Simulation summary

Within DFT (r2SCAN), Al₃F₇O (space group C2) is found to have a volume of 9.6 Å³/atom. Ba₆F₁₄Mg (space group R3̄) was studied in DFT (r2SCAN), where its volume equals 18.4 Å³/atom. Within r²SCAN+rVV10, In₂PtSe₅ (space group R3̄m) is found to have a volume of 26.0 Å³/atom. BaCu₃PSe₅ (space group P2₁/m) was studied in DFT (r2SCAN), where its volume equals 25.9 Å³/atom.